{"formula": "TiVW2", "sg": "P2/m", "xc": "PBE", "average nearest-neighbor distance at the 14-coordinate Ti site [angstrom]": 2.906}
{"formula": "W3Ti2", "sg": "C2/m, monoclinic", "xc": "PBEsol", "average nearest-neighbor distance at the 14-coordinate Ti site [angstrom]": 2.914}